crystal & case & theory & remark & result \\
\hline
amorphous In-Ga-Zn oxide (In:Ga:Zn = 2:1:3) & Zn atom (bonded to 5 O; 3.56 Å from the defect) at an O vacancy holding one H (charge +1; as H on metal; the missing O was bonded to 2 In and 2 Zn; nearest metals In at 1.9 Å, Zn at 1.9 Å, In at 2.4 Å, Zn at 2.4 Å and Zn at 3.7 Å) & DFT-r2SCAN & such values missed their lab check; a learned potential made the glass & ⁶⁷Zn quadrupole coupling C_Q (eQV_zz/h) 14.3 MHz; EFG tensor asymmetry 0.64 \\
an adlayer of CN on Ni/Si-terminated NiSi(010) (axes b < a < c) & 1.16 nm² cell & RPBE//rev-vdW-DF2 & not checked against measurements; the surface itself rearranges; may be far too high, as forms that rebuild the surface were set aside & Ē_f per adsorbate (θ = 13.9 nm⁻², zero of energy: CH$_{4}$(g), NH$_{3}$(g), H$_{2}$(g)) 3.54 eV \\